Calculated properties

- zinc blende Al0.67Sc0.33N co-doped with 4.17% Zn and 4.17% Hf on the cation sites, no applied stress, one SQS realization with cell contents Al28Sc16Hf2Zn2N48: r2SCAN+rVV10 effective coordination number of Hf 4.0, mean bond length of Hf 2.041 Å, effective coordination number of N 3.8, mean bond length of N 1.961 Å
- monoclinic (P21/c) Hf0.5Zr0.5O2 with uncompensated vacancies on 3.12% of the O sites, clamped to the polar phase's (001) plane at -2% biaxial strain, in its own lowest orientation, one quasi-random Hf16Zr16O62 cell: r2SCAN+rVV10 effective coordination number of Hf 6.7, mean bond length of Hf 2.110 Å, effective coordination number of Zr 6.2, mean bond length of Zr 2.119 Å, effective coordination number of O 3.4, mean bond length of O 2.114 Å
- N-doped monoclinic Hf0.5Zr0.5O2 (P21/c) with N on 3.12% of anion sites and charge-compensating vacancies on 1.56% of O sites, Hf16Zr16O61N2 SQS supercell, one configuration, matched to the polar phase's (111) plane at -2% biaxial strain, own lowest-energy orientation: r2SCAN+rVV10 (remark: the monoclinic phase is strongly distorted) effective coordination number of Hf 6.4, mean bond length of Hf 2.113 Å, effective coordination number of Zr 6.3, mean bond length of Zr 2.127 Å, effective coordination number of O 3.3, mean bond length of O 2.123 Å